When a neutral Se vacancy (next to 2 Mo and 1 Re) in TaMo2ReSe8 in Pmm2 (24-atom cell, from the pure elements) is calculated with rVV10, the formation energy is 2.36 eV. We ran DFT-r2SCAN on the neutral O_i defect in BaZnGa2Al in I-4m2, No. 119 (25-site supercell, all Δμ = 0 relative to the elemental phases) and found that its formation energy is -3.23 eV. We ran DFT-HSE06 on ordered In0.25Ga0.75As0.5Sb0.5 in Cm, No. 8 and found that its calculated maximum gap around the Fermi energy is 0.531 eV and its calculated HOMO-LUMO gap is 0.531 eV. When Li4Pt3Si in R32, No. 155 is calculated with DFT (LDA), the DOS within ~0.4 eV of EF is 0.257 states/eV per atom. We ran DFT (LDA) on a (001) slab of TiVSn in I4/mmm, No. 139 (d_slab = 21.4 Å) and found that its work function is 4.09 eV. We ran HSE06+D3(BJ) on the Bi_Se defect in 1T-VSe2 (substituted fraction x = 1/18) (remark: doubtful: the cells may differ in a second way, such as a distortion that only some of them made, so their differences needn't come from the stated change) and found that its DOS within ~0.4 eV of EF is 0.134 states/eV per atom, its spin polarisation near the Fermi level is 14.07 %, its total magnetic moment per cell is 11.76 Bohr magnetons and its maximum local spin moment is 1.602 Bohr magnetons. We ran DFT-r2SCAN on the Ni_Pt defect (site 2 of 3) in Pt5Zn in P4/mmm, No. 123 (substituted fraction x = 1/20) and found that its DOS within ~0.4 eV of EF is 1.039 states/eV per atom. We ran SG4 on In substituting for Ag in CsCl-type LaAg in Pm-3m (1 in 16) and found that its DOS within ~0.4 eV of EF is 1.068 states/eV per atom. When the Ta_Ti defect in Ti2Ni2Ag in P4/mbm, No. 127 (substituted fraction x = 1/12) is calculated with DFT-HSE06, the substitution energy E_sub is 0.68 eV. We ran DFT-PBEsol on the neutral V_S defect in a sheet of ordered PtS0.5Te1.5 (36-site supercell, all Δμ = 0 relative to the elemental phases) and found that its formation energy is 1.72 eV. We ran DFT-r2SCAN on the neutral V_Ga defect in orthorhombic Ga2Se3 in Imm2, No. 44 (45-atom simulation cell) (remark: doubtful: the moment doesn't fit the electron count, so bands are partly filled on this k-mesh) and found that its total magnetic moment per cell is 2.044 Bohr magnetons and its maximum local spin moment is 0.657 Bohr magnetons. We ran WC on a (101) slab of La4PdZn in P4/mcc, No. 124 (d_slab = 4.7 Å) and found that its DOS within ~0.2 eV of EF is 1.376 states/eV per atom. When a (001) slab of BiF2Cl in Cmcm, No. 63 (d_slab = 7.2 Å) is calculated with DFT-r2SCAN, the electron affinity (EA) is 4.41 eV. We ran r²SCAN+D3(BJ) on a 2D form of Mo2ReSSe5 in Cm, No. 8 (1 monolayer) and found that its cleaving energy is 0.49 J/m2. When TiNb2TaC4 in P4/mmm is calculated with DFT-PBEsol, the DOS within ~0.4 eV of EF is 0.325 states/eV per atom. We ran DFT-PBEsol on the neutral V_S defect (next to 3 Hf) in a sheet of Hf2TiS4Se2 (27-atom simulation cell) (remark: doubtful) and found that its work function is 5.16 eV. When the neutral Ar_i defect in Ti8CN4 in R-3m, No. 166 (26-site supercell, all Δμ = 0 relative to the elemental phases) is calculated with r²SCAN+D3(BJ), the formation energy is 7.68 eV. When Ta8AgAu3 in P1 is calculated with PET-OMat-S (machine-learned potential), the formation energy from the elements is 0.03 eV/atom. We ran DFT-HSE06 on the (110) surface of Sr2In3Bi2 in C2/m (9.5 Å film) and found that its work function is 3.24 eV. When the (110) surface of Ba4SrZn5 in P4/mmm (11.2 Å film) is calculated with DFT-r2SCAN, the work function is 2.53 eV. We ran DFT-r2SCAN on the Si_N defect (6-fold site) in ZnHfN2 in P3m1, No. 156 (substituted fraction x = 1/18) and found that its calculated maximum gap around the Fermi energy is 0.915 eV and its calculated HOMO-LUMO gap is 0.452 eV. When a (100) slab of ordered Hg0.2Zn0.8Te in Imm2, No. 44 (d_slab = 8.7 Å) is calculated with DFT-HSE06, the average nearest-neighbour interatomic distance is 2.630 Å, the extent of the slab's atomic coordinates along the surface normal is 7.160 Å and the minimum distance between any two atoms is 2.601 Å. When TaNb2MoAs4 in P1, No. 1 is calculated with DFT-r2SCAN, the isotropic aggregate VS is 3.331 km s⁻¹ and the Debye temperature derived from elastic moduli is 427.6 K. When a (11-20) slab of BeZn2Te3 in P3m1, No. 156 (d_slab = 4.2 Å) is calculated with DFT-r2SCAN, the calculated smallest direct gap is 2.904 eV.